crystal & symmetry & case & method & remark & computed band gap [eV] & measured \\
\hline
SnSiO4 & P21212 & (010) surface, 9.8 Å film & PBE0@PBE & - & 4.45 & - \\
orthorhombic SnZrS$_{4}$ & Imma & (1 1 0) face, 7.6 Å thin film & GGA-PBEsol & - & 0.93 & - \\
Hg3Zn5S8 & Pm & - & HSE06@PBE & - & 1.90 & - \\
tetragonal SnPbCs$_{2}$Cl$_{6}$ & P4/m & - & GGA-PBE & - & 1.42 & - \\
tetragonal HgCuZr$_{4}$ & P4/mmm & (1 0 1) face, 6.2 Å thin film & vdW-DF-cx & - & 0.00 & - \\
cubic SnS$_{2}$ & Fd-3m & (0 0 1) face, 10.4 Å thin film & PBE+D3 & - & 0.96 & bulk SnS2 (P-3m1): band gap = 2.2 eV (298 K, direct) \\
MoSeTe & Cm & - & r2SCAN+rVV10 & - & 0.61 & - \\
trigonal AlBN$_{2}$ & P3m1 & (11-20) face, 8.6 Å thin film & HSE06@PBE & - & 3.89 & - \\
orthorhombic TiNbO$_{4}$ & Cmmm & (0 1 0) face, 3.4 Å thin film & r²SCAN & - & 0.00 & - \\
trigonal PtSeTe & P3m1 & (11-20) face, 3.9 Å thin film & GGA-PBE & doubtful: the gap is so narrow that the bands may be crossed or inverted & 0.10 & - \\
TaSi$_{2}$ & - & (001) surface slab, thickness ≈ 8 Å, Al substituted for the outermost Si & GGA-PBEsol & - & 0.00 & - \\
Sc3Al2N5 & C2/m & (100) surface, 4.4 Å film & GGA-PBEsol & - & 0.00 & - \\
monoclinic SnMgO$_{2}$ & P2$_{1}$/m & - & HSE06@PBE & - & 2.60 & - \\
cubic InSc$_{3}$N$_{4}$ & Pm-3m & - & PW91 & - & 0.52 & - \\
monoclinic In$_{4}$P$_{3}$As & Cm & (0 1 0) face, 8.4 Å thin film & r²SCAN & - & 1.73 & - \\
rhombohedral Bi$_{2}$Se$_{3}$ & - & - & DFT-LDA & doubtful: the gap is so narrow that the bands may be crossed or inverted & 0.04 & band gap = 0.27 eV (tetradymite, 298 K) \\
MoWS2Te2 & - & sheet & PBE0@PBE & - & 2.24 & - \\
GeSiC2 & P-6m2 & - & r2SCAN+rVV10 & - & 1.78 & - \\
monoclinic Ga$_{5}$InAs$_{6}$ & Cm & (0 1 0) face, 6.2 Å thin film & DFT-LDA & doubtful: the result may owe much to the strain of another method's geometry & 0.31 & - \\
B3 AlP & - & (1 1 0) face, 7.8 Å thin film & r²SCAN & - & 1.82 & bulk AlP (zincblende, F-43m): band gap = 2.52 eV (300 K, indirect) \\
GaSb & - & - & PBE+D3 & doubtful: so small a gap may close between the k-points & 0.05 & band gap = 0.73 eV (298 K) \\
monoclinic Ni$_{5}$PdIrCoSi$_{8}$ & Pm & - & DFT-LDA & - & 0.00 & - \\
Ga2AlAs2Sb & Pmn21 & (100) surface, 8.2 Å film & HSE06@PBE & - & 1.48 & - \\
trigonal Cd$_{2}$SSe & P3m1 & - & HSE06@PBE & - & 1.55 & - \\